Task: estimate the PET-OMat-S (machine-learned potential) result for rhombohedral CeLaH6 (R-3m) ((11-20)-plane biaxial strain: -1.2%).
Answer: energy relative to the unstrained structure 1.355 meV atom⁻¹ and direction-averaged in-plane stress σ_ip (positive for tension) -1.839 GPa

Task: estimate the SevenNet-0 (machine-learned potential) result for trigonal Hg2SSe (P3m1) ((0001)-plane biaxial strain: -1%).
Answer: energy relative to the unstrained structure 1.239 meV atom⁻¹ and direction-averaged in-plane stress σ_ip (positive for tension) -0.690 GPa

Task: estimate the GGA-PBEsol result for In4PAsSb2 (P3m1) (-2.25% biaxial strain in the (0001) plane).
Answer: energy relative to the unstrained structure 11.49 meV atom⁻¹ and direction-averaged in-plane stress σ_ip (positive for tension) -2.519 GPa

Task: estimate the PBE+D3(BJ) result for CuAu-ordered Ga2AsSb (uniaxial strain ε = +1.5% along [001]).
Answer: energy relative to the unstrained structure 1.206 meV atom⁻¹ and applied uniaxial stress (σ > 0 for tension) 1.003 GPa

Task: estimate the Tersoff (force field) result for SiGe (Pm) (+2% biaxial strain in the (001) plane, other dimensions held).
Answer: energy relative to the unstrained structure 11.01 meV atom⁻¹ and direction-averaged in-plane stress σ_ip (positive for tension) 3.984 GPa

Q: What does DFT-LDA give for hexagonal CdSiSe2 (P-6m2) (-3% strain along [0001], no Poisson relaxation)?
A: The energy relative to the unstrained structure is 6.618 meV atom⁻¹ and the applied uniaxial stress (σ > 0 for tension) is -2.571 GPa.

Q: What does r2SCAN meta-GGA give for orthorhombic AlGa2As3 (Imm2) (+1.5% equibiaxial strain in (001), other strain components zero)?
A: The energy relative to the unstrained structure is 5.221 meV atom⁻¹ and the direction-averaged in-plane stress σ_ip (positive for tension) is 2.368 GPa.

Task: estimate the MACE-MPA-0 (machine-learned potential) result for orthorhombic Co3La2 (Cmce) (+2% equibiaxial strain in (001), other strain components zero).
Answer: energy relative to the unstrained structure 6.981 meV atom⁻¹ and direction-averaged in-plane stress σ_ip (positive for tension) 2.747 GPa

Task: estimate the GGA-PBEsol result for orthorhombic GeO2 (Pccn) ((001)-plane biaxial strain: +4.5%).
Answer: energy relative to the unstrained structure 24.87 meV atom⁻¹ and direction-averaged in-plane stress σ_ip (positive for tension) 6.007 GPa

Task: estimate the GFN1-xTB (tight binding) result for anatase (TiO2) ((001)-plane biaxial strain: -1%).
Answer: energy relative to the unstrained structure 1.400 meV atom⁻¹ and direction-averaged in-plane stress σ_ip (positive for tension) -2.186 GPa

Task: estimate the GFN1-xTB (tight binding) result for monoclinic AlGa3P3As (Cm) (+3% equibiaxial strain in (001), other strain components zero).
Answer: energy relative to the unstrained structure 18.27 meV atom⁻¹ and direction-averaged in-plane stress σ_ip (positive for tension) 4.061 GPa

Q: What does SevenNet-l3i5 (machine-learned potential) give for tetragonal Zr2CaSrO6 (I-42m) (uniaxial strain ε = -1% along [001])?
A: The energy relative to the unstrained structure is 1.392 meV atom⁻¹ and the applied uniaxial stress (σ > 0 for tension) is -3.225 GPa.